Calculated properties

Crystal  Space group  Theory  Mean Bader charge (Hf) [e]  Mean Bader charge (Ir) [e]  Mean Bader charge (Cu) [e]
tetragonal CuIr3Hf4  I4/mmm, no. 139  r²SCAN  1.70  -2.08  -0.58